aqueous oxidation of the Ge-Ge bond of Ge(OGeH3)3-GeH3 (a cluster model of germanium under its native oxide) by HO2⁻, 3 further explicit waters, etchant at 1 mol/L, multistep oxidation by PBE0-D3(BJ)/SMD//B3LYP-D4 (remark: this method missed its lab check) -> ΔG of the reactant complex vs. separated reactants (25 °C) 16.0 kJ mol⁻¹, G(TS1) − G(separated reactants) for Ge–O formation at 25 °C 28.3 kJ mol⁻¹, ΔG(INT) vs. separated reactants (adduct, 25 °C) 13.8 kJ mol⁻¹, Gibbs free energy of TS2 (Ge–O bond formation, Ge–Ge and O–O bond cleavage) relative to the separated reactants at 25 °C 63.5 kJ mol⁻¹, Gibbs energy ΔG of the post-reactive complex relative to the reactants at infinite separation (25 °C) -346.3 kJ mol⁻¹
Re [P6_3/mmc, no. 194], vacancy-mediated migration of scandium, on Re's site, paired with a vacancy of Re by DFT (r2SCAN) -> Bader charge of Sc in the lowest-energy configuration 1.46 e, magnetic moment of the scandium atom in the minimum-energy configuration 0 Bohr magnetons, ΔV_rel (ground state) 0.0 Å3, closest Sc-Re contact in the lowest-energy structure 2.67 Å
clean MgO(100) surface, C atom (bonded to 3 H and N; one of 6 alike) of intact adsorbed ZrCp(NMe2)3, coverage 0.71 per nm² by HSE06 ΔSCF on r2SCAN+rVV10 geometries (remark: not checked against measurements; a bond of the surface opens) -> XPS chemical shift of C 1s relative to carbon bonded to 3 H and N in gaseous cyclopentadienyl tris(dimethylamino)zirconium -0.78 eV
reaction Co(Me-amd)2* → Co(CH3NC(CH2)NCH3)(Me-amd)* + H* on Si-terminated CoSi2(111) precovered with 8.1 Cl per nm², 1.49 nm² cell, Me-amd: N,N'-dimethylacetamidinate by harmonic transition-state theory on rev-vdW-DF2 (remark: this method missed its lab check on clean surfaces' barriers; the surface itself rearranges; includes a transfer of charge that depends on the cell, and is probably overstated; may be too fast, as any rise to the separated fragments isn't counted) -> base-10 logarithm of the forward reaction rate constant in s⁻¹ at 200 °C -14.0, base-10 logarithm of the forward reaction rate constant in s⁻¹ at 300 °C -9.6, base-10 logarithm of the forward reaction rate constant in s⁻¹ at 400 °C -6.5
silicon-rich amorphous SiN:H containing 13 at.% hydrogen (modeled as Si52N56H16), one NH3 molecule, at one cell's bottleneck, centred 1.72 Å from the nearest atom of the undisturbed glass, closest contact N to Si 1.77 Å by transition-state theory on r2SCAN+rVV10 (remark: not checked against measurements; the glass is a bond-switching model; bonds of the glass change; for the intact gas, which may also react with the glass; the gas reacts beyond the saddle; a lower path may be missing; uncertain by an order of magnitude or more; a real film may be far more permeable) -> common logarithm of that cell's permeation coefficient in mol/(m s Pa) for a dilute gas at 200 °C -53.4, common logarithm of that cell's permeation coefficient in mol/(m s Pa) for a dilute gas at 400 °C -42.5
amorphous InGaZnO_x (In/Ga/Zn molar ratio 10/1/1), O atom (bonded to 4 In at 2.18 to 2.24 Å), defect-free, quenched sample 7 by HSE06 on r2SCAN geometries (remark: such values missed their lab check; a learned potential made the glass) -> ¹⁷O QCC (C_Q) -3.78 MHz
Si vacancy with 2 added H atoms near the Si4O5N2/Si(001) interface, 3.4 Å into the Si from interface 1 by HISS (remark: one site in one model; a nearby site is lower; a lower state of another sort isn't counted; a broken-symmetry spin state; not checked against measurements) -> binding energy of 2 H relative to free atoms (positive = bound), in charge state 0 before and after 6.65 eV, Eb relative to 2 isolated H atoms (Eb > 0 if bound), EF at midgap of Si 6.65 eV
bare Au(111), ordered monolayer of the phosphonic acid C2H7O3P (R-PO(OH)2 → RPO3H* + ½ H2, R = ethyl), 3.92 molecules per nm², 2 per cell by r2SCAN+rVV10 on rev-vdW-DF2 geometries (remark: not checked against measurements; without the herringbone reconstruction) -> ΔE_rxn per molecule (vs uncoated surface + gas, negative if favourable) -0.66 eV, Φ_bare 5.30 eV
ZrO2 (polar orthorhombic, No. 29) doped with Zn and W on 6.25% and 6.25% of the cation sites respectively, stress-free, one quasi-random Zr28Zn2W2O64 cell by DFT (PBEsol) (remark: not checked against measurements) -> average high-frequency dielectric constant ε∞ 5.65
gaseous SiFCl2I, name: dichlorofluoroiodosilane by binary-encounter-Bethe (BEB) theory on G0W0 levels//ωB97X-D3(BJ) (remark: not checked against measurements) -> E(σ_max) for electron-impact ionization 69 eV
initially bare ZrN(100), after replacing 4.8 N per nm² by 3 F each, 0.84 nm² cell by RPBE//r2SCAN+rVV10 (remark: a rebuilt layer, which a real surface needn't reach; its electronic state is in doubt) -> Φ 4.53 eV, work function change relative to the unmodified surface 2.40 eV
Si [Fd-3m, no. 227], vanadium replacing silicon at the intrinsic stacking fault on the (111) plane, charge +1 by DFT (r2SCAN) (remark: the charge may not stay on the guest; the cell has no gap, so the charge may not stay on the guest) -> Bader charge on V at the site closest to the fault plane 0.94 e, d_min(V–X) at the site nearest the fault plane, X = any neighboring atom 2.449 Å, vanadium Bader net charge away from the fault (bulk-like site) 0.92 e, distance between V and its closest neighboring atom, far from the fault 2.438 Å